With r2SCAN+rVV10, we obtain for the reaction thiophene → C4H4S* (with its ring open) on clean Mo(110) surface (lateral cell area: 1.12 nm²) (remark: the saddle may be that of another motion) a QTAIM charge of the reacting Mo atom at the transition state of 0.28 e, a QTAIM charge of the reacting S atom at the transition state of -0.11 e and a QTAIM charge of the reacting C atom at the transition state of -0.35 e.